Simulation summary

## Cu self-adatom on Cu(111) with 25 at.% Sb in the outermost layer
transition-state theory on PBEsol with r²SCAN+rVV10's prefactor results
remark: not checked against measurements; the added element's arrangement is assumed; the prefactor is assumed, and may be tenfold off
site-exchange rate per path with a top-layer atom, 25 °C: 0.12 s⁻¹
site-exchange rate per path with a top-layer atom, 100 °C: 53 s⁻¹
site-exchange rate per path with a top-layer atom, 250 °C: 56000 s⁻¹
site-exchange rate per path with a top-layer atom, 400 °C: 2.7e+06 s⁻¹